Simulation summary

Calculations on A15 V3Ir (space group Pm-3n) with DFT (PBE) (remark: without LO-TO splitting) yield a highest-frequency Γ mode without LO–TO splitting of 325 cm-1.